Computed values

cubic SiC (3C, F-43m) with 6.25% of the carbon atoms replaced by zinc (3.0×10²¹ cm⁻³), periodic charge-neutral doping, pristine r2SCAN lattice constants, SOC not included | r2SCAN (remark: not checked against measurements; the valence band edge is ill-defined) | doping-induced valence-band-edge shift ΔEv for the lowest split component (majority spin) -0.533 eV | spectral weight w of the lowest-lying sublevel of the majority-spin valence-band edge 64 % | change in energy with doping of the next-to-lowest level split from the top of the valence band, for majority spin 1.621 eV | spectral weight of the second-lowest majority-spin level derived from the valence-band edge 29 %
Si3Ge (P-4m2) with Tl on 12.5% of the Ge sites (1.5×10²¹ cm⁻³), ordered alloy, periodic array of neutral dopants, at the undoped r2SCAN lattice, no spin-orbit coupling | TASK on r2SCAN geometries (remark: not checked against measurements) | doping-induced shift of the lowest sublevel of the split valence band edge -0.926 eV | Bloch spectral weight of the lowest level of the split VBM 14 % | valence band edge shift due to doping (second split component from the bottom) 0.371 eV | spectral weight carried by the second-lowest component of the split valence band maximum 83 %
O-doped Ge (Fd-3m, 3.4×10²⁰ cm⁻³, 0.781 at.% substitutional O), periodic array of neutral dopants, at the undoped r2SCAN lattice, site symmetry mm2, no spin-orbit coupling, conduction band edge taken at L | LAK on r2SCAN geometries (remark: not checked against measurements; another form is close in energy, and other methods may prefer it; its carriers are neither clearly free nor bound) | doping-induced shift of the lowest sublevel of the split valence band edge -0.132 eV | Bloch spectral weight of the lowest level of the split VBM 21 % | valence band edge shift due to doping (second split component from the bottom) -0.069 eV | spectral weight carried by the second-lowest component of the split valence band maximum 31 % | change on doping of the energy of the third-lowest level split off the valence band edge -0.008 eV | spectral weight of the third-lowest level of the split top of the valence band 31 %
Fd-3m diamond containing 5.5×10²¹ cm⁻³ of substitutional Te (3.12% of all C sites), ordered doping, neutral 3m-symmetry centers, lattice parameters constrained to undoped r2SCAN values, excluding spin-orbit coupling | HSE06 on r2SCAN geometries (remark: not checked against measurements; another form is close in energy, and other methods may prefer it) | doping-induced shift of the lowest sublevel of the split valence band edge 0.103 eV | Bloch spectral weight of the lowest level of the split VBM 55 % | valence band edge shift due to doping (second split component from the bottom) 0.221 eV | spectral weight carried by the second-lowest component of the split valence band maximum 28 %
sulfur-doped 4H-SiC (P6_3mc) containing 3.0×10²¹ cm⁻³ of substitutional S_Si (6.25% of that sublattice), ordered array of neutral impurities on quasi-cubic (k) sites, 4 nearest-neighbor C, pure host's r2SCAN lattice, local symmetry C1h, spin-orbit coupling neglected | TASK on r2SCAN geometries (remark: not checked against measurements) | doping-induced shift of the lowest sublevel of the split valence band edge -0.067 eV | Bloch spectral weight of the lowest level of the split VBM 44 % | valence band edge shift due to doping (second split component from the bottom) 0.183 eV | spectral weight carried by the second-lowest component of the split valence band maximum 33 %
Zn2SnO4 (P4122) with Mo at 1.5×10²¹ cm⁻³ on 6.25% of Zn sites, ordered neutral dopants, site CN = 6 (O neighbors), undoped-host lattice (r2SCAN), w/o SOC | HSE06 on r2SCAN geometries (remark: not checked against measurements) | doping-induced valence-band-edge shift ΔEv for the lowest split component (majority spin) -0.457 eV | spectral weight w of the lowest-lying sublevel of the majority-spin valence-band edge 10 % | change in energy with doping of the next-to-lowest level split from the top of the valence band, for majority spin -0.094 eV | spectral weight of the second-lowest majority-spin level derived from the valence-band edge 43 % | doping-induced shift of the third-lowest level of the split top of the valence band, majority-spin 0.009 eV | third-lowest split VB-edge level spectral weight, majority spin 25 %